intermetallic Y₂Pt₂In (P4/mbm, tetragonal), +3% (001) biaxial strain
functional: HSE06
E(ε) − E(0): 20.67 meV/atom
average in-plane stress (tensile positive): 4.861 GPa

BaSr₂Ti₃O₉ (barium strontium titanium oxide) (P4/mmm, tetragonal), +0.5% (100) biaxial strain
functional: r2SCAN
E(ε) − E(0): 0.558 meV/atom
average in-plane stress (tensile positive): 1.819 GPa